Computed values

[r²SCAN+rVV10] tetragonal AlBi4Sr4 (P42/nmc): unscreened plasma energy of free electrons = 1.73 eV, least unscreened plasma energy over polarisations = 1.63 eV, lowest plasmon = 11.69 eV, sunlight absorbed by an opaque piece = 68 %, daylight through a 10 nm film = 47 %, width of hyperbolic range = 0.00 eV
[r²SCAN] monoclinic CuPd8Si2 (C2/m): unscreened plasma energy of free electrons = 4.62 eV, least unscreened plasma energy over polarisations = 4.35 eV, plasmonic quality −ε1/ε2 at 633 nm = 0.37, sunlight absorbed by an opaque piece = 36 %, daylight through a 10 nm film = 28 %, width of hyperbolic range = 0.00 eV